Relaxed structures from a DFT study of the reaction N-H* + SiH(NMe2)3 → N-SiH(NMe2)2* + HNMe2 (first ligand exchange) on TiN(111), with a full layer of NH in the places of the next N

They can include metastable forms and reference structures, such as a clean host or a free molecule. Learned potentials proposed many of the starting structures, and made any amorphous part.

A slab (C6H31N51O12SiTi48), relaxed in r2SCAN+rVV10 with the first 48 atoms held:
149
Lattice="10.3475 0 0 -5.1737 8.9612 0 0 0 30" pbc="T T F"
O 1.725 0 6
O 6.898 0 6
O -0.862 1.494 6
O 4.311 1.494 6
O 1.725 2.987 6
O 6.898 2.987 6
O -0.862 4.481 6
O 4.311 4.481 6
O -3.449 5.974 6
O 1.725 5.974 6
O -0.862 7.468 6
O 4.312 7.468 6
Ti 3.449 0 6.95
Ti 8.623 0 6.95
Ti 0.862 1.494 6.95
Ti 6.036 1.494 6.95
Ti -1.725 2.987 6.95
Ti 3.449 2.987 6.95
Ti 0.862 4.481 6.95
Ti 6.036 4.481 6.95
Ti -1.725 5.974 6.95
Ti 3.449 5.974 6.95
Ti -4.311 7.468 6.95
Ti 0.862 7.468 6.95
N 0 0 8.169
N 5.174 0 8.169
N 2.587 1.494 8.169
N 7.761 1.494 8.169
N 0 2.987 8.169
N 5.174 2.987 8.169
N -2.587 4.481 8.169
N 2.587 4.481 8.169
N 0 5.974 8.169
N 5.174 5.974 8.169
N -2.587 7.468 8.169
N 2.587 7.468 8.169
Ti 1.725 0 9.389
Ti 6.898 0 9.389
Ti -0.862 1.494 9.389
Ti 4.311 1.494 9.389
Ti 1.725 2.987 9.389
Ti 6.898 2.987 9.389
Ti -0.862 4.481 9.389
Ti 4.311 4.481 9.389
Ti -3.449 5.974 9.389
Ti 1.725 5.974 9.389
Ti -0.862 7.468 9.389
Ti 4.312 7.468 9.389
N 3.449 0.001 10.611
N 8.624 0 10.61
N 0.863 1.494 10.612
N 6.036 1.493 10.611
N -1.724 2.987 10.611
N 3.449 2.987 10.611
N 0.862 4.48 10.611
N 6.036 4.48 10.61
N -1.725 5.974 10.611
N 3.449 5.974 10.611
N -4.311 7.469 10.61
N 0.862 7.468 10.61
Ti -0.001 -0.001 11.836
Ti 5.173 0 11.833
Ti 2.588 1.495 11.838
Ti 7.761 1.494 11.834
Ti 0.001 2.989 11.839
Ti 5.175 2.987 11.833
Ti -2.586 4.48 11.832
Ti 2.586 4.479 11.835
Ti -0.001 5.974 11.834
Ti 5.176 5.976 11.832
Ti -2.585 7.469 11.833
Ti 2.586 7.47 11.833
N 6.899 2.986 13.049
N 4.312 4.478 13.048
N -3.448 5.974 13.049
N 1.723 5.973 13.049
N 1.725 -0.001 13.052
N 6.898 0 13.051
N 4.311 1.495 13.054
N 9.484 1.492 13.053
N 1.725 2.988 13.058
N -0.861 4.48 13.054
N -0.863 7.468 13.051
N 4.312 7.47 13.051
Ti 8.623 0.002 14.293
Ti 0.864 1.496 14.284
Ti 6.033 1.493 14.282
Ti 3.449 2.99 14.296
Ti 8.621 2.987 14.283
Ti 0.867 4.481 14.298
Ti 6.037 4.479 14.278
Ti -1.724 5.971 14.283
Ti 3.453 5.981 14.271
Ti -4.31 7.469 14.288
Ti 0.86 7.468 14.28
Ti -1.725 8.96 14.284
N 5.177 5.969 15.342
N 2.582 7.467 15.346
N 2.587 1.492 15.359
N 7.759 1.494 15.359
N -0.002 2.986 15.358
N 5.176 2.989 15.358
N 2.592 4.488 15.356
N 7.759 4.479 15.356
N 0.001 5.976 15.359
N -2.587 7.466 15.359
N -5.174 8.96 15.36
N -0.001 8.96 15.357
H 5.177 0.004 16.371
H 2.575 1.463 16.373
H 7.735 1.515 16.373
H -0.027 2.959 16.372
H 5.194 2.996 16.373
H 7.744 4.485 16.371
H 2.662 4.586 16.363
H -0.006 5.982 16.373
H 5.171 5.963 16.356
H 2.559 7.45 16.359
H -2.565 7.457 16.373
H 5.176 8.954 16.375
H 4.118 7.045 17.638
H 1.143 4.245 17.806
H 3.278 3.084 17.853
H 8.253 0.058 18.151
H -4.036 7.152 18.269
C 1.419 4.77 18.73
H 0.952 5.755 18.712
H 6.623 0.208 18.828
C 3.532 3.613 18.782
H 4.613 3.748 18.811
N 2.86 4.898 18.849
Si 3.694 6.401 18.904
H -3.14 5.864 19.091
C 2.49 8.901 19.063
C 6.447 6.647 19.227
N 2.579 7.54 19.547
H 3.242 2.968 19.623
H 1 4.202 19.573
N 5.195 6.08 19.677
H 8.031 0.666 19.803
H -3.497 7.376 19.945
H 0.76 7.521 20.617
C 1.83 7.318 20.765
H 6.023 4.556 20.88
C 5.303 5.384 20.94
H 1.93 6.281 21.09
H 4.337 4.965 21.227
H 2.178 7.967 21.58
H 5.638 6.051 21.747

A slab (C6H31N51O12SiTi48), relaxed in r2SCAN+rVV10 with the first 48 atoms held:
149
Lattice="10.3475 0 0 -5.1737 8.9612 0 0 0 30" pbc="T T F"
O 1.725 0 6
O 6.898 0 6
O -0.862 1.494 6
O 4.311 1.494 6
O 1.725 2.987 6
O 6.898 2.987 6
O -0.862 4.481 6
O 4.311 4.481 6
O -3.449 5.974 6
O 1.725 5.974 6
O -0.862 7.468 6
O 4.312 7.468 6
Ti 3.449 0 6.95
Ti 8.623 0 6.95
Ti 0.862 1.494 6.95
Ti 6.036 1.494 6.95
Ti -1.725 2.987 6.95
Ti 3.449 2.987 6.95
Ti 0.862 4.481 6.95
Ti 6.036 4.481 6.95
Ti -1.725 5.974 6.95
Ti 3.449 5.974 6.95
Ti -4.311 7.468 6.95
Ti 0.862 7.468 6.95
N 0 0 8.169
N 5.174 0 8.169
N 2.587 1.494 8.169
N 7.761 1.494 8.169
N 0 2.987 8.169
N 5.174 2.987 8.169
N -2.587 4.481 8.169
N 2.587 4.481 8.169
N 0 5.974 8.169
N 5.174 5.974 8.169
N -2.587 7.468 8.169
N 2.587 7.468 8.169
Ti 1.725 0 9.389
Ti 6.898 0 9.389
Ti -0.862 1.494 9.389
Ti 4.311 1.494 9.389
Ti 1.725 2.987 9.389
Ti 6.898 2.987 9.389
Ti -0.862 4.481 9.389
Ti 4.311 4.481 9.389
Ti -3.449 5.974 9.389
Ti 1.725 5.974 9.389
Ti -0.862 7.468 9.389
Ti 4.312 7.468 9.389
N 3.449 0.001 10.612
N 8.623 0.001 10.61
N 0.862 1.494 10.611
N 6.036 1.494 10.612
N -1.724 2.987 10.611
N 3.45 2.987 10.612
N 0.862 4.481 10.611
N 6.037 4.48 10.611
N -1.725 5.974 10.61
N 3.449 5.974 10.609
N -4.311 7.468 10.61
N 0.862 7.469 10.61
Ti 0.004 0.002 11.833
Ti 5.175 0.001 11.836
Ti 2.585 1.495 11.836
Ti 7.76 1.495 11.838
Ti 0.002 2.988 11.835
Ti 5.176 2.987 11.837
Ti -2.586 4.482 11.836
Ti 2.588 4.483 11.833
Ti -0.001 5.975 11.832
Ti 5.173 5.973 11.83
Ti -2.587 7.467 11.833
Ti 2.586 7.465 11.831
N -3.449 5.973 13.05
N 4.311 7.465 13.045
N 1.723 0.002 13.053
N 6.896 0 13.052
N -0.859 1.495 13.052
N 4.314 1.494 13.054
N 1.723 2.985 13.053
N 6.898 2.986 13.057
N -0.863 4.481 13.051
N 4.311 4.482 13.051
N 1.724 5.975 13.051
N -0.862 7.467 13.051
Ti 3.446 0.002 14.28
Ti 0.856 1.492 14.303
Ti 6.038 1.496 14.305
Ti 3.447 2.99 14.28
Ti 8.62 2.988 14.287
Ti 0.864 4.483 14.278
Ti 6.038 4.483 14.283
Ti -1.719 5.977 14.286
Ti 3.452 5.974 14.285
Ti -4.31 7.465 14.277
Ti 0.866 7.469 14.287
Ti 3.446 8.959 14.269
N 5.167 8.954 15.348
N 2.587 1.495 15.355
N 7.764 1.492 15.355
N -0.003 2.989 15.361
N 5.17 2.989 15.36
N -2.585 4.485 15.357
N 2.587 4.481 15.356
N 0.001 5.974 15.359
N 5.174 5.977 15.358
N -2.587 7.468 15.355
N 2.588 7.468 15.351
N -0.005 8.959 15.354
H 7.878 1.424 16.363
H 2.617 1.522 16.367
H 5.155 3.028 16.374
H -0.014 3.063 16.372
H -2.592 4.499 16.371
H 2.584 4.49 16.371
H 0.007 5.972 16.374
H 5.167 5.989 16.373
H -2.594 7.458 16.37
H 2.632 7.468 16.365
H -0.036 8.934 16.366
H 5.133 8.87 16.357
H 6.218 1.354 17.731
H 0.265 1.466 17.76
H 1.686 0.444 17.984
H 3.765 7.624 18.18
H 1.328 8.633 18.19
H 8.009 3.038 18.253
C 6.607 0.707 18.528
C 0.952 1.072 18.511
N 8.001 1.009 18.803
H 1.495 1.918 18.954
C 8.222 2.403 19.124
Si 3.834 8.657 19.258
H 5.975 0.841 19.42
H -1.093 2.565 19.429
N 0.239 0.322 19.526
H 7.57 2.741 19.944
H 3.581 5.916 19.869
H -3.311 8.01 20.024
C -4.04 8.687 20.496
N 3.253 7.83 20.642
C 3.35 6.399 20.82
H 1.703 0.502 21.023
H 2.403 5.987 21.189
H -4.603 8.119 21.236
H 4.133 6.12 21.542
H 7.967 0.652 21.631
C 2.898 8.547 21.845
H 1.942 8.187 22.247
H 3.651 8.435 22.64

A slab (C6H31N51O12SiTi48), relaxed in r2SCAN+rVV10 with the first 48 atoms held:
149
Lattice="10.3475 0 0 -5.1737 8.9612 0 0 0 30" pbc="T T F"
O 1.725 0 6
O 6.898 0 6
O -0.862 1.494 6
O 4.311 1.494 6
O 1.725 2.987 6
O 6.898 2.987 6
O -0.862 4.481 6
O 4.311 4.481 6
O -3.449 5.974 6
O 1.725 5.974 6
O -0.862 7.468 6
O 4.312 7.468 6
Ti 3.449 0 6.95
Ti 8.623 0 6.95
Ti 0.862 1.494 6.95
Ti 6.036 1.494 6.95
Ti -1.725 2.987 6.95
Ti 3.449 2.987 6.95
Ti 0.862 4.481 6.95
Ti 6.036 4.481 6.95
Ti -1.725 5.974 6.95
Ti 3.449 5.974 6.95
Ti -4.311 7.468 6.95
Ti 0.862 7.468 6.95
N 0 0 8.169
N 5.174 0 8.169
N 2.587 1.494 8.169
N 7.761 1.494 8.169
N 0 2.987 8.169
N 5.174 2.987 8.169
N -2.587 4.481 8.169
N 2.587 4.481 8.169
N 0 5.974 8.169
N 5.174 5.974 8.169
N -2.587 7.468 8.169
N 2.587 7.468 8.169
Ti 1.725 0 9.389
Ti 6.898 0 9.389
Ti -0.862 1.494 9.389
Ti 4.311 1.494 9.389
Ti 1.725 2.987 9.389
Ti 6.898 2.987 9.389
Ti -0.862 4.481 9.389
Ti 4.311 4.481 9.389
Ti -3.449 5.974 9.389
Ti 1.725 5.974 9.389
Ti -0.862 7.468 9.389
Ti 4.312 7.468 9.389
N 3.45 0 10.61
N 8.623 0.001 10.61
N 0.862 1.494 10.611
N 6.037 1.494 10.61
N -1.724 2.988 10.611
N 3.45 2.987 10.611
N 0.862 4.481 10.612
N 6.036 4.481 10.611
N -1.725 5.974 10.611
N 3.449 5.974 10.611
N -4.312 7.468 10.61
N 0.863 7.468 10.611
Ti 0 0.001 11.832
Ti 5.174 0.002 11.833
Ti 2.588 1.493 11.833
Ti 7.762 1.493 11.835
Ti -0.001 2.988 11.837
Ti 5.175 2.987 11.834
Ti -2.587 4.481 11.836
Ti 2.589 4.481 11.836
Ti 0.001 5.974 11.836
Ti 5.176 5.974 11.833
Ti -2.588 7.47 11.832
Ti 2.587 7.47 11.834
N -0.863 7.468 13.049
N 4.311 7.468 13.049
N 1.724 0 13.05
N 6.899 0 13.051
N -0.863 1.494 13.053
N 4.311 1.493 13.051
N 1.725 2.987 13.052
N 6.899 2.988 13.052
N -0.862 4.48 13.055
N 4.313 4.48 13.052
N -3.45 5.974 13.051
N 1.725 5.973 13.052
Ti 8.626 0.004 14.285
Ti 0.863 1.493 14.281
Ti 6.039 1.493 14.279
Ti -1.725 2.99 14.292
Ti 3.45 2.983 14.286
Ti 0.863 4.481 14.294
Ti 6.031 4.482 14.287
Ti -1.729 5.975 14.283
Ti 3.447 5.975 14.283
Ti -4.311 7.47 14.28
Ti 0.867 7.471 14.282
Ti -1.722 8.959 14.284
N -0.006 5.978 15.342
N 0.001 0 15.358
N 5.175 -0.001 15.357
N 2.587 1.491 15.355
N 7.76 1.494 15.36
N 0.002 2.987 15.36
N 5.174 2.986 15.355
N 2.589 4.477 15.352
N 7.758 4.482 15.36
N 5.172 5.977 15.353
N -2.587 7.468 15.357
N 2.588 7.468 15.356
H 5.165 0.011 16.372
H 2.564 1.479 16.369
H 7.759 1.486 16.375
H 0.017 2.973 16.374
H 5.205 2.957 16.369
H 2.629 4.473 16.366
H 7.739 4.484 16.375
H 0.014 6.03 16.353
H 5.166 6.011 16.366
H -2.591 7.468 16.372
H 2.606 7.46 16.37
H 5.17 8.956 16.373
H 1.397 5.816 17.611
H 3.697 2.579 17.947
H 5.118 4.539 17.92
H -0.662 4.744 17.921
H 1.274 8.018 18.315
H -0.885 3.195 18.745
H 2.209 2.589 18.91
C 3.243 2.935 18.883
C -0.666 4.263 18.901
C 4.649 4.885 18.852
Si 1.898 5.381 18.934
H 4.65 5.975 18.851
N 3.295 4.38 18.973
H 2.569 8.887 19.153
C 1.788 8.123 19.273
H -1.498 4.683 19.485
N 0.605 4.444 19.566
H 3.789 2.465 19.713
H 5.279 4.54 19.684
N 2.363 6.858 19.679
H 1.064 8.505 20.007
H 0.49 2.723 20.787
C 0.671 3.806 20.861
C 3.072 6.934 20.937
H 3.896 7.659 20.88
H 3.497 5.963 21.193
H 1.658 3.946 21.306
H -0.077 4.216 21.555
H 2.415 7.249 21.761

A slab (C6H31N51O12SiTi48), relaxed in r2SCAN+rVV10 with the first 48 atoms held:
149
Lattice="10.3475 0 0 -5.1737 8.9612 0 0 0 30" pbc="T T F"
O 1.725 0 6
O 6.898 0 6
O -0.862 1.494 6
O 4.312 1.494 6
O 1.725 2.987 6
O 6.898 2.987 6
O -0.862 4.481 6
O 4.312 4.481 6
O -3.449 5.974 6
O 1.725 5.974 6
O -0.862 7.468 6
O 4.312 7.468 6
Ti 3.449 0 6.95
Ti 8.623 0 6.95
Ti 0.862 1.494 6.95
Ti 6.036 1.494 6.95
Ti -1.725 2.987 6.95
Ti 3.449 2.987 6.95
Ti 0.862 4.481 6.95
Ti 6.036 4.481 6.95
Ti -1.725 5.974 6.95
Ti 3.449 5.974 6.95
Ti -4.312 7.468 6.95
Ti 0.862 7.468 6.95
N 0 0 8.17
N 5.174 0 8.17
N 2.587 1.494 8.17
N 7.761 1.494 8.17
N 0 2.987 8.17
N 5.174 2.987 8.17
N -2.587 4.481 8.17
N 2.587 4.481 8.17
N 0 5.974 8.17
N 5.174 5.974 8.17
N -2.587 7.468 8.17
N 2.587 7.468 8.17
Ti 1.725 0 9.389
Ti 6.898 0 9.389
Ti -0.862 1.494 9.389
Ti 4.312 1.494 9.389
Ti 1.725 2.987 9.389
Ti 6.898 2.987 9.389
Ti -0.862 4.481 9.389
Ti 4.312 4.481 9.389
Ti -3.449 5.974 9.389
Ti 1.725 5.974 9.389
Ti -0.862 7.468 9.389
Ti 4.312 7.468 9.389
N 3.449 0 10.613
N 8.624 0 10.61
N 0.863 1.494 10.611
N 6.036 1.494 10.611
N -1.724 2.989 10.611
N 3.449 2.986 10.611
N 0.863 4.481 10.612
N 6.036 4.481 10.609
N -1.724 5.976 10.611
N 3.45 5.974 10.611
N -4.311 7.468 10.612
N 0.862 7.468 10.61
Ti 0 0.001 11.835
Ti 5.172 0 11.836
Ti 2.587 1.494 11.839
Ti 7.764 1.495 11.831
Ti 0.001 2.987 11.834
Ti 5.174 2.99 11.834
Ti -2.588 4.483 11.832
Ti 2.587 4.48 11.834
Ti -0.001 5.975 11.834
Ti 5.176 5.973 11.834
Ti -2.587 7.468 11.839
Ti 2.589 7.469 11.832
N 6.9 0 13.046
N 6.899 2.988 13.047
N 1.725 5.972 13.048
N 1.727 0 13.057
N -0.862 1.493 13.052
N 4.309 1.492 13.055
N 1.725 2.987 13.053
N -0.863 4.482 13.05
N 4.311 4.48 13.052
N -3.449 5.974 13.053
N -0.865 7.469 13.056
N 4.312 7.468 13.051
Ti 8.619 0.003 14.286
Ti 0.86 1.494 14.285
Ti 6.036 1.496 14.276
Ti -1.724 2.99 14.28
Ti 3.452 2.988 14.29
Ti 0.866 4.478 14.283
Ti 6.039 4.484 14.282
Ti -1.723 5.975 14.29
Ti 3.45 5.974 14.282
Ti 0.862 7.464 14.276
Ti 6.032 7.471 14.285
Ti -1.721 8.96 14.307
N 7.756 1.5 15.346
N 2.582 7.463 15.345
N 5.183 0 15.353
N 10.344 0.001 15.359
N 2.585 1.494 15.362
N 0 2.988 15.357
N 5.178 2.989 15.355
N -2.587 4.48 15.359
N 2.587 4.481 15.359
N 0.004 5.972 15.354
N 5.173 5.974 15.357
N -2.589 7.467 15.363
H 5.306 0.002 16.359
H 10.325 0.002 16.374
H 2.543 1.505 16.376
H 7.751 1.512 16.36
H -0.001 3.012 16.371
H 5.196 2.988 16.369
H 2.588 4.491 16.374
H 7.761 4.466 16.374
H 5.177 5.948 16.371
H 0.017 5.971 16.369
H -2.634 7.454 16.376
H 2.573 7.454 16.359
H 8.129 0.004 17.625
H 4.264 1.221 17.794
H -0.914 7.735 17.772
H -1.017 1.842 18.232
H 4.158 7.11 18.178
C 4.832 1.192 18.734
H 0.292 6.859 18.73
C -0.344 7.744 18.712
H 5.471 2.075 18.771
N 0.461 8.947 18.826
H 3.495 5.635 18.899
Si 2.179 8.946 18.886
H -1.673 3.294 19.004
C 3.771 6.68 19.105
C 8.945 2.242 19.173
H -1.065 7.67 19.539
H 4.11 1.251 19.561
N 7.8 1.476 19.614
N 2.628 7.436 19.571
H 4.586 6.666 19.842
H -0.586 2.226 19.91
H 1.727 5.884 20.681
H 6.903 2.995 20.77
C 2.067 6.922 20.801
C 7.238 1.953 20.858
H 6.375 1.348 21.142
H 1.207 7.521 21.106
H 2.8 6.935 21.621
H 7.969 1.911 21.678

A slab (C4H24N50O12SiTi48), relaxed in r2SCAN+rVV10 with the first 48 atoms held:
139
Lattice="10.3475 0 0 -5.1737 8.9612 0 0 0 30" pbc="T T F"
O 1.725 0 6
O 6.898 0 6
O -0.862 1.494 6
O 4.311 1.494 6
O 1.725 2.987 6
O 6.898 2.987 6
O -0.862 4.481 6
O 4.311 4.481 6
O -3.449 5.974 6
O 1.725 5.974 6
O -0.862 7.468 6
O 4.312 7.468 6
Ti 3.449 0 6.95
Ti 8.623 0 6.95
Ti 0.862 1.494 6.95
Ti 6.036 1.494 6.95
Ti -1.725 2.987 6.95
Ti 3.449 2.987 6.95
Ti 0.862 4.481 6.95
Ti 6.036 4.481 6.95
Ti -1.725 5.974 6.95
Ti 3.449 5.974 6.95
Ti -4.311 7.468 6.95
Ti 0.862 7.468 6.95
N 0 0 8.169
N 5.174 0 8.169
N 2.587 1.494 8.169
N 7.761 1.494 8.169
N 0 2.987 8.169
N 5.174 2.987 8.169
N -2.587 4.481 8.169
N 2.587 4.481 8.169
N 0 5.974 8.169
N 5.174 5.974 8.169
N -2.587 7.468 8.169
N 2.587 7.468 8.169
Ti 1.725 0 9.389
Ti 6.898 0 9.389
Ti -0.862 1.494 9.389
Ti 4.311 1.494 9.389
Ti 1.725 2.987 9.389
Ti 6.898 2.987 9.389
Ti -0.862 4.481 9.389
Ti 4.311 4.481 9.389
Ti -3.449 5.974 9.389
Ti 1.725 5.974 9.389
Ti -0.862 7.468 9.389
Ti 4.312 7.468 9.389
N 3.453 0.001 10.608
N 0.861 1.493 10.609
N 6.037 1.495 10.611
N 3.45 2.989 10.612
N 8.622 2.986 10.612
N 0.861 4.48 10.611
N 6.035 4.481 10.612
N -1.723 5.974 10.609
N 3.447 5.975 10.612
N -4.311 7.468 10.61
N 0.864 7.469 10.612
N 3.448 8.96 10.611
Ti -0.003 0.004 11.831
Ti 5.176 0.003 11.836
Ti 2.585 1.491 11.825
Ti 7.76 1.485 11.838
Ti 0.001 2.984 11.833
Ti 5.175 2.99 11.835
Ti -2.585 4.484 11.832
Ti 2.589 4.485 11.837
Ti 0.002 5.974 11.835
Ti 5.168 5.974 11.835
Ti -2.583 7.471 11.825
Ti 2.587 7.47 11.841
N 1.726 0.003 13.043
N 4.312 1.494 13.047
N 1.723 2.984 13.046
N -0.864 4.48 13.049
N -3.446 5.972 13.044
N -0.857 7.468 13.05
N 9.482 1.484 13.057
N 6.896 2.992 13.051
N 4.309 4.487 13.06
N 1.73 5.976 13.056
N 4.303 7.468 13.052
N 1.728 8.957 13.061
Ti -4.305 7.47 14.247
Ti 3.454 0.001 14.276
Ti 0.861 1.49 14.287
Ti 6.043 1.493 14.281
Ti -1.725 2.989 14.279
Ti 3.448 2.982 14.274
Ti 0.85 4.481 14.275
Ti 6.028 4.488 14.307
Ti -1.722 5.98 14.291
Ti 3.444 5.972 14.312
Ti 0.871 7.471 14.286
Ti 3.456 8.954 14.305
N 5.176 0.003 15.35
N 7.762 1.503 15.344
N 2.577 4.469 15.349
N -0.011 5.97 15.333
N 5.187 5.978 15.33
N -2.587 7.471 15.347
N 2.589 1.492 15.356
N 0.001 2.986 15.353
N 5.173 2.982 15.354
N -2.588 4.482 15.354
N -5.165 8.954 15.355
N 2.587 7.438 15.476
H 0.108 6.085 16.334
H 5.142 6.258 16.307
H 5.121 0.043 16.36
H 2.587 1.476 16.37
H 7.76 1.5 16.358
H -0.005 2.985 16.367
H 5.185 2.975 16.369
H 2.501 4.362 16.352
H -2.579 4.495 16.368
H -2.625 7.482 16.362
H -5.122 8.883 16.366
Si 2.565 7.563 17.183
H 7.595 0.023 17.6
H 4.014 4.994 17.617
N 4.078 7.075 17.942
H -0.821 7.409 17.979
H 1.886 4.84 18.116
H 0.134 5.023 18.067
N 1.228 6.842 18.053
C 4.344 5.712 18.371
H 0.325 8.711 18.371
C 1.065 5.463 18.461
H 5.425 5.563 18.498
C 0.116 7.649 18.51
H 9.677 0.084 18.553
H 5.765 7.856 18.92
C 4.68 8.017 18.872
H 3.865 5.468 19.332
H 1.021 5.377 19.557
H -0.066 7.487 19.582
H 4.288 7.914 19.897

A slab (C4H24N50O12SiTi48), relaxed in r2SCAN+rVV10 with the first 48 atoms held:
139
Lattice="10.3475 0 0 -5.1737 8.9612 0 0 0 30" pbc="T T F"
O 1.725 0 6
O 6.898 0 6
O -0.862 1.494 6
O 4.311 1.494 6
O 1.725 2.987 6
O 6.898 2.987 6
O -0.862 4.481 6
O 4.311 4.481 6
O -3.449 5.974 6
O 1.725 5.974 6
O -0.862 7.468 6
O 4.312 7.468 6
Ti 3.449 0 6.95
Ti 8.623 0 6.95
Ti 0.862 1.494 6.95
Ti 6.036 1.494 6.95
Ti -1.725 2.987 6.95
Ti 3.449 2.987 6.95
Ti 0.862 4.481 6.95
Ti 6.036 4.481 6.95
Ti -1.725 5.974 6.95
Ti 3.449 5.974 6.95
Ti -4.311 7.468 6.95
Ti 0.862 7.468 6.95
N 0 0 8.169
N 5.174 0 8.169
N 2.587 1.494 8.169
N 7.761 1.494 8.169
N 0 2.987 8.169
N 5.174 2.987 8.169
N -2.587 4.481 8.169
N 2.587 4.481 8.169
N 0 5.974 8.169
N 5.174 5.974 8.169
N -2.587 7.468 8.169
N 2.587 7.468 8.169
Ti 1.725 0 9.389
Ti 6.898 0 9.389
Ti -0.862 1.494 9.389
Ti 4.311 1.494 9.389
Ti 1.725 2.987 9.389
Ti 6.898 2.987 9.389
Ti -0.862 4.481 9.389
Ti 4.311 4.481 9.389
Ti -3.449 5.974 9.389
Ti 1.725 5.974 9.389
Ti -0.862 7.468 9.389
Ti 4.312 7.468 9.389
N 3.451 0 10.609
N 0.862 1.492 10.61
N 6.036 1.494 10.611
N 3.449 2.989 10.609
N 8.622 2.986 10.611
N 0.862 4.48 10.608
N 6.035 4.483 10.608
N -1.723 5.975 10.609
N 3.448 5.976 10.612
N -4.311 7.468 10.611
N 0.865 7.468 10.611
N 3.448 8.959 10.611
Ti 5.174 0 11.836
Ti 10.34 0.001 11.835
Ti 2.59 1.491 11.827
Ti 7.766 1.488 11.834
Ti -0.001 2.985 11.829
Ti 5.175 2.992 11.828
Ti 2.583 4.484 11.836
Ti 7.758 4.482 11.827
Ti 0.005 5.974 11.834
Ti 5.174 5.974 11.836
Ti -2.584 7.472 11.831
Ti 2.589 7.471 11.844
N 1.729 0.001 13.047
N 4.31 1.492 13.047
N 1.723 2.984 13.043
N 6.896 2.991 13.045
N -0.864 4.478 13.043
N 6.897 5.972 13.047
N 9.479 1.483 13.059
N 4.31 4.486 13.053
N 1.727 5.979 13.057
N -0.856 7.47 13.054
N 4.304 7.472 13.059
N 1.732 8.957 13.059
Ti 3.46 -0.001 14.305
Ti 0.866 1.498 14.276
Ti 6.032 1.494 14.263
Ti -1.722 2.991 14.276
Ti 3.453 2.988 14.271
Ti 0.861 4.481 14.271
Ti 6.03 4.489 14.304
Ti -1.727 5.976 14.27
Ti 3.446 5.973 14.288
Ti -4.309 7.465 14.268
Ti 0.861 7.463 14.292
Ti 3.445 8.955 14.335
N 5.169 0.008 15.343
N 7.753 1.503 15.345
N 0.002 2.992 15.35
N 2.586 4.472 15.341
N -0.009 5.969 15.342
N 5.185 5.972 15.339
N -5.163 8.96 15.348
N 2.584 1.497 15.353
N 5.175 2.986 15.35
N -2.583 4.479 15.353
N -2.589 7.468 15.351
N 2.592 7.466 15.479
H 5.376 0 16.34
H 7.671 1.579 16.349
H 5.044 6.133 16.336
H 2.603 1.497 16.368
H 0 2.995 16.365
H 5.164 2.979 16.365
H 2.526 4.408 16.351
H -2.591 4.492 16.368
H -0.034 5.895 16.352
H -2.586 7.455 16.366
H -5.057 8.948 16.353
Si 2.445 7.207 17.163
H 1.669 5.977 17.466
N 3.951 6.872 17.996
N 1.513 8.434 17.996
H 8.16 0.975 18.072
H 4.682 8.844 18.136
H 3.516 4.82 18.171
H -0.161 7.178 18.207
H 5.913 7.586 18.3
H 6.519 1.53 18.422
H 5.21 5.24 18.437
C 4.87 7.849 18.536
C 7.223 0.694 18.554
C 4.175 5.573 18.603
H -0.457 8.876 18.591
C 0.28 8.063 18.667
H 7.425 0.607 19.633
H 4.792 7.921 19.632
H 4.006 5.588 19.691
H 0.427 7.854 19.738
